Computed values

La4O4Se2S in Amm2 by DFT-r2SCAN → electron mass (along a) 0.14 m_e, electron mass (along b) 1.9 m_e, electron mass (along c) 3.2 m_e
BaAuSbSe3 in P21/m by r²SCAN+rVV10 → electron mass (along b) 0.15 m_e, electron mass (at 2° from a) 0.43 m_e, electron mass (at 2° from the normal to the ab plane) 6.1 m_e
Sn3(BF4)F5 in P21/c by r²SCAN+rVV10 → electron mass (along [101]) 1.4 m_e, electron mass (along b) 2.1 m_e, electron mass (at 3° from [10−1]) 4.0 m_e
C16H14FeN6S4 in P-1 by r²SCAN+rVV10 → electron mass (at 7° from [01−1]) 2.5 m_e, electron mass (at 20° from [1−1−1]) 4.0 m_e, electron mass (at 23° from [111]) 16 m_e
calcium chromium oxide (Ca2Cr2O7) in C2/m by r²SCAN+U → electron mass (at 4° from [101]) 4.8 m_e, electron mass (along b) 7.1 m_e, electron mass (at 17° from [10−1]) 9.8 m_e
SnPTe3 in Pc by r²SCAN+rVV10 → electron mass (at 19° from the normal to the bc plane) 0.31 m_e, electron mass (along b) 1.1 m_e, electron mass (at 19° from c) 1.5 m_e
Na2P2S6 in P21/m by DFT-r2SCAN → electron mass (along b) 1.7 m_e, electron mass (at 5° from [10−1]) 1.9 m_e, electron mass (at 22° from [101]) 23 m_e
LuGa(BO3)2 in R-3 by DFT-r2SCAN → electron mass (in the ab plane) 0.52 m_e, electron mass (along c) 0.99 m_e
barium tin arsenide (Ba2SnAs2) in P21/c by r²SCAN+rVV10 → electron mass (along c) 0.45 m_e, electron mass (along b) 0.50 m_e, electron mass (normal to the bc plane) 5.6 m_e
Cs2CeAg2S4 in C2/m by r²SCAN+rVV10 → electron mass (along b) 7.9 m_e
CdFe2I6Cl2 in P-3 by r²SCAN+U+rVV10 → electron mass (in the ab plane) 3.9 m_e, electron mass (along c) 11 m_e
CsLu2F7 in Cmmm by DFT-r2SCAN → electron mass (along a) 0.53 m_e, electron mass (along c) 0.54 m_e, electron mass (along b) 0.56 m_e
yttrium scandium vanadium oxide (Y2ScVO6) in R3 by r²SCAN+U → electron mass (in the ab plane) 23 m_e, electron mass (along c) 5.6 m_e
AuInS2 in P63/mmc by DFT-r2SCAN → electron mass (in the ab plane) 0.28 m_e, electron mass (along c) 0.16 m_e
calcium manganese tungsten oxide (Ca3Mn2W2O12) in P1 by r²SCAN+U → electron mass (along c) 0.42 m_e, electron mass (along [1−10]) 2.0 m_e
C6H8O4 in P-1 by r²SCAN+rVV10 → electron mass (at 11° from b) 2.1 m_e, electron mass (at 19° from the normal to the bc plane) 5.6 m_e
RbPbPS4 in P212121 by r²SCAN+rVV10 → electron mass (along a) 0.40 m_e, electron mass (along b) 0.97 m_e, electron mass (along c) 34 m_e
lanthanum americium bromide (LaAmBr4) in C2/c by r²SCAN+rVV10 → electron mass (at 3° from c) 0.73 m_e, electron mass (at 3° from the normal to the bc plane) 4.9 m_e, electron mass (along b) 9.4 m_e
rubidium zinc vanadium chloride (RbZnVCl6) in C2 by r²SCAN+U+rVV10 → electron mass (along b) 15 m_e, electron mass (at 15° from the normal to the bc plane) 27 m_e
La2SiO5 in C2/c by DFT-r2SCAN → electron mass (at 15° from a) 1.1 m_e, electron mass (at 15° from the normal to the ab plane) 1.4 m_e, electron mass (along b) 1.5 m_e
ordered Y2Se0.5S2.5 in Immm by r²SCAN+rVV10 → electron mass (along a) 0.23 m_e, electron mass (along b) 0.25 m_e
potassium copper magnesium sulfide (KCuMgS2) in P2/c by DFT-r2SCAN → electron mass (at 8° from [101]) 0.47 m_e, electron mass (at 14° from [10−1]) 0.83 m_e, electron mass (along b) 0.98 m_e
yttrium bismuth sulfide (Y3BiS6) in R-3 by r²SCAN+rVV10 → electron mass (in the ab plane) 1.6 m_e, electron mass (along c) 0.54 m_e
zinc antimonide (ZnSb2) in P43212 by r²SCAN+rVV10 → electron mass (in the ab plane) 0.34 m_e, electron mass (along c) 2.3 m_e
vanadium oxide (V5O12) in P1 by r²SCAN+U → electron mass (at 12° from [110]) 2.8 m_e, electron mass (at 10° from [1−1−1]) 3.7 m_e, electron mass (at 3° from [1−11]) 12 m_e
Si2N3H in Cmc21 by DFT-r2SCAN → electron mass (along c) 0.45 m_e, electron mass (along b) 0.48 m_e, electron mass (along a) 0.50 m_e
NiTeO3 in Pnma by r²SCAN+U → electron mass (along b) 2.1 m_e, electron mass (along a) 2.9 m_e, electron mass (along c) 3.1 m_e
calcium silver neptunium sulfide (CaAg2NpS4) in I-4m2 by DFT-r2SCAN → electron mass (in the ab plane) 2.3 m_e, electron mass (along c) 15 m_e
sodium niobium oxide (NaNbO3) in Pnma by DFT-r2SCAN → electron mass (along b) 0.42 m_e, electron mass (along a) 0.63 m_e, electron mass (along c) 0.65 m_e
barium copper tin sulfide (BaCu2SnS4) in C2 by DFT-r2SCAN → electron mass (along b) 0.27 m_e, electron mass (at 4° from [10−1]) 0.33 m_e, electron mass (at 23° from [101]) 0.59 m_e
Au(H5O2)(NO3)4·H2O in C2/c by r²SCAN+rVV10 → electron mass (along a) 43 m_e
Li2SO4 in Cmcm by DFT-r2SCAN → electron mass (along c) 0.64 m_e, electron mass (along a) 0.64 m_e, electron mass (along b) 0.68 m_e